Simulation summary

Crystal; Symmetry; Method; Remark; Result
Mn4CoGa; C2/m, monoclinic; PBEsol+DMFT; -; "largest long-lived d-shell local moment in the paramagnetic state 1.701 μ_B; maximum instantaneous local moment of a d shell 2.555 μ_B; mass enhancement m*/m 2.982"
ZrMnNi2; Pmmm; PBEsol+DMFT; not the ground state; "largest long-lived d-shell local moment in the paramagnetic state 2.622 μ_B; maximum instantaneous local moment of a d shell 3.009 μ_B"